First-principles data

compound	symmetry	case	theory	remark	formation energy E_f [eV]
AuPd3Ca2As4	P-4m2	neutral V_As center (site 2 of 3), pure-element reservoirs, 40-atom supercell	DFT-LDA	doubtful: it includes the strain energy of another functional's geometry	1.58
RhCuZn6	Pmm2	neutral Rh vacancy, 32-atom cell, from the pure elements	hybrid DFT (HSE06)	doubtful: it includes the strain energy of another functional's geometry	1.98